| Crystal | Symmetry | System | Theory | Remark | Result |
|---|---|---|---|---|---|
| tantalum niobium nitride TaNbN | P-3m1, #164 | (11-20) facet, d_slab = 9.3 Å | DFT-HSE06 | - | density of states within about 0.2 eV of the Fermi level 0.381 states/eV per atom |
| intermetallic Ta5Sn | - | thin (010)-oriented layer, approximately 14 Å thick, {110} in cubic notation | optB88-vdW | - | density of states within about 0.2 eV of the Fermi level 0.964 states/eV per atom |
| intermetallic BaCa2Au2 | I4/mmm, #139 | - | DFT-PBEsol | - | density of states within about 0.2 eV of the Fermi level 0.620 states/eV per atom; shear modulus (Hill average) 9.97 GPa; Young's modulus (Hill average) 27.52 GPa; elastic constant C11 50.92 GPa; elastic constant C12 29.42 GPa; elastic constant C13 30.11 GPa |
| intermetallic Y2PdCuAl4(010) surface | Amm2, #38 | d_slab = 8.5 Å | DFT-HSE06 | - | density of states within about 0.2 eV of the Fermi level 0.458 states/eV per atom |
| gadolinium scandium germanide GdScGe | I4/mmm, #139 | (100) facet, d_slab = 4.2 Å | DFT-HSE06 | doubtful | density of states within about 0.2 eV of the Fermi level 0.437 states/eV per atom; spin polarisation near the Fermi level 98.74 % |
| intermetallic CoPdAu2Sn4(010) surface | C2/m, #12 | d_slab = 4.1 Å | WC | doubtful | density of states within about 0.2 eV of the Fermi level 0.584 states/eV per atom |
| intermetallic In2Au2Sn(010) surface | P2_1/m, #11 | d_slab = 9.4 Å | DFT-HSE06 | doubtful | density of states within about 0.2 eV of the Fermi level 0.425 states/eV per atom |
| titanium tantalum niobium carbide Ti2TaNbC3 | R3m, #160 | (11-20) facet, d_slab = 7.7 Å | r²SCAN+SOC | - | density of states within about 0.2 eV of the Fermi level 0.483 states/eV per atom |
| nickel germanide Ni3Ge2 | R-3m, #166 | (0001) facet, d_slab = 18.3 Å | HISS | - | density of states within about 0.2 eV of the Fermi level 0.361 states/eV per atom |
| NiGe | - | (10-10) film, about 10 Å thick, with Co for the outermost Ni | DFT-PBEsol | - | density of states within about 0.2 eV of the Fermi level 0.752 states/eV per atom |
| Pd5Ni | P4/mmm | (101) surface, 10.6 Å film | DFT-HSE06 | - | density of states within about 0.2 eV of the Fermi level 0.383 states/eV per atom; spin polarisation near the Fermi level -48.84 %; largest spin moment on one atom 1.481 μB |
| intermetallic RhInBi(110) surface | F-43m, #216 | d_slab = 11.4 Å | r²SCAN+SOC | doubtful | density of states within about 0.2 eV of the Fermi level 0.490 states/eV per atom |
| intermetallic Ti2Au3 | P4/nmm, #129 | - | DFT-PBEsol | - | density of states within about 0.2 eV of the Fermi level 0.577 states/eV per atom; spin polarisation near the Fermi level 17.68 %; shear modulus (Hill average) 58.13 GPa; Young's modulus (Hill average) 156.6 GPa; elastic constant C11 197.7 GPa; elastic constant C12 171.9 GPa |
| Ti6In2N | Fm-3m | - | vdW-DF-cx | - | density of states within about 0.2 eV of the Fermi level 1.453 states/eV per atom |
| intermetallic ZrAuGa | P6_3mc, #186 | - | DFT-HSE06 | - | density of states within about 0.2 eV of the Fermi level 0.236 states/eV per atom |
| PdNi3In6 | P3m1 | (11-20) surface, 4.4 Å film | DFT-r2SCAN | doubtful | density of states within about 0.2 eV of the Fermi level 0.547 states/eV per atom |
| titanium tungsten oxide TiWO3 | C2/m, #12 | (001) facet, d_slab = 13.3 Å | DFT-r2SCAN | - | density of states within about 0.2 eV of the Fermi level 0.583 states/eV per atom |
| Sc4CoNi3 | P4/mmm | (110) surface, 4.4 Å film | DFT-r2SCAN | - | density of states within about 0.2 eV of the Fermi level 0.834 states/eV per atom; spin polarisation near the Fermi level -17.49 %; largest spin moment on one atom 1.187 μB |
| Pd6Zn2B | - | (111) film, about 9 Å thick (on the ordered crystal's own axes), with Ni for the outermost Pd | DFT-PBEsol | doubtful | density of states within about 0.2 eV of the Fermi level 0.818 states/eV per atom |
| intermetallic Rh3Ni4 | - | thin (001)-oriented layer, ~12 Å thick ({100} of the parent cubic lattice), outermost Rh replaced by Ir | DFT-r2SCAN | - | density of states within about 0.2 eV of the Fermi level 1.138 states/eV per atom; spin polarisation near the Fermi level -30.47 %; largest spin moment on one atom 0.940 μB |
| intermetallic SrLa2Sn2 | P4/mbm, #127 | - | DFT (LDA) | - | density of states within about 0.2 eV of the Fermi level 0.770 states/eV per atom |
| ZrNbAlC | P-6m2 | (11-20) surface, 4.8 Å film | DFT (LDA) | - | density of states within about 0.2 eV of the Fermi level 0.636 states/eV per atom |
| intermetallic Fe2Co3Ni2 | - | thin (100)-oriented layer, thickness t ≈ 8 Å (ordered-cell indices), Cu substitution at the outermost Fe sites | N12 | - | density of states within about 0.2 eV of the Fermi level 1.192 states/eV per atom; spin polarisation near the Fermi level -71.25 %; largest spin moment on one atom 2.471 μB |
| scandium niobium silicide ScNb2Si2 | P4/mbm, #127 | (100) facet, d_slab = 10.3 Å | DFT-HSE06 | - | density of states within about 0.2 eV of the Fermi level 0.532 states/eV per atom |
| intermetallic Ru2Ni2Cu(110) surface | I4/mmm, #139 | d_slab = 5.5 Å | BEEF-vdW | - | density of states within about 0.2 eV of the Fermi level 1.153 states/eV per atom |
| TaMo | I4/mmm | - | DFT-HSE06 | - | density of states within about 0.2 eV of the Fermi level 0.512 states/eV per atom |
| intermetallic TaMo3(110) surface | Fm-3m, #225 | d_slab = 6.7 Å | DFT-PBEsol | - | density of states within about 0.2 eV of the Fermi level 1.081 states/eV per atom |
| intermetallic AuInBi | P6_3mc, #186 | - | r²SCAN+SOC | - | density of states within about 0.2 eV of the Fermi level 0.480 states/eV per atom |
| Mg2PtPd3 | Cmmm | - | optPBE-vdW | - | density of states within about 0.2 eV of the Fermi level 0.450 states/eV per atom |
| titanium aluminum oxide Ti3AlO | Cmcm, #63 | (110) facet, d_slab = 5.8 Å | DFT-HSE06 | - | density of states within about 0.2 eV of the Fermi level 0.547 states/eV per atom |
| TaNbNi | Fddd | (100) surface, 6.3 Å film | DFT-PBEsol | - | density of states within about 0.2 eV of the Fermi level 1.206 states/eV per atom |
| tantalum tin selenide TaSnSe4 | C2/m, #12 | 2D sheet, 1 ML | r²SCAN+D3(BJ) | - | density of states within about 0.2 eV of the Fermi level 0.416 states/eV per atom |